Computed values

antiferrodistortive SrTiO3, v_O–v_Ti center, charge -1, spin 1/2, on the O site with 4 Sr and 2 Ti at a mean 2.49 Å, about C1 symmetry, nucleus: Sr with 12 O at 2.64 to 3.02 Å, 3.02 Å from the atom with the most spin by DD-PBE0 on HSE06 geometries (remark: this charge is never the stable one; some of the distortion may be the host's own) → quadrupole coupling eQVzz/h of ⁸⁷Sr 25.7 MHz, net spin on the atom (in its Voronoi cell) 0.000 electrons